Simulation summary

With PET-OMAD, Reuss's bound at 300 K (on a structure that the potential relaxed and DFT didn't), we obtain for fcc aluminum a Reuss bulk modulus at 300 K from a machine-learning interatomic potential of 73 GPa. As measured, it has a bulk modulus of 70 GPa.